Computed values

At the DFT (r2SCAN) level, the neutral Ni vacancy (site 2 of 2) in δ-Ni3Nb (supercell of 32 atoms) shows a density of states within about 0.4 eV of the Fermi level of 0.645 states/eV per atom.

At the DFT (LDA) level, a neutral He interstitial in Sc4Ir7Si6 (Im-3m) (34-atom cell) shows a density of states within about 0.4 eV of the Fermi level of 0.412 states/eV per atom.

According to DFT (PBE), a neutral Al vacancy (site 2 of 6) in Ta2WMoAl12 (Pmmm) (32-atom cell) (remark: doubtful) has a density of states within about 0.4 eV of the Fermi level of 0.292 states/eV per atom.

At the DFT (r2SCAN) level, ordered Zr0.25Ti0.75Si2 (Amm2, No. 38) shows a density of states within about 0.4 eV of the Fermi level of 0.260 states/eV per atom.